## rock-salt lead monotelluride
HSE results
formation energy: -0.47 eV/atom
experimental value: formation enthalpy = -16.5 kcal/mol, or -0.358 eV/atom (NaCl type, 298 K)

## Sr3Ga2O6 (I4/mmm)
HSE06+D3 results
formation energy: -2.62 eV/atom

## Mg2ZrCu (P4/mmm)
r²SCAN results
formation energy: 0.01 eV/atom

## CuMnGaS3 (Cm)
r2SCAN+rVV10 results
formation energy: -0.82 eV/atom

## Er4SiTe3 (Cmmm)
r²SCAN results
formation energy: -1.42 eV/atom

## MgZnSn (F-43m)
r²SCAN results
formation energy: -0.12 eV/atom

## AgAl2AsSe2 (I-4m2)
r2SCAN+rVV10 results
formation energy: -0.65 eV/atom

## In(IO3)2(OH)·H2O (P-1)
r2SCAN+rVV10 results
formation energy: -0.87 eV/atom

## AgCd3 (P-6m2)
r2SCAN+rVV10 results
formation energy: -0.03 eV/atom
experimental value: AgCd3 (P63/mmc): formation enthalpy = -20.6 kJ/mol, or -0.0533 eV/atom (298 K)

## K4Zr5O12 (P-3m1)
r²SCAN results
formation energy: -3.19 eV/atom

## CrPd16Si15 (Cm)
r²SCAN results
formation energy: -0.48 eV/atom

## La5B2 (C2/c), no spin
r²SCAN results
formation energy: 0.04 eV/atom